{"compound": "Rb2SnBr3I3", "space_group": "Fmm2", "method": "HSEsol", "theoretical Eg (direct) [eV]": 1.238}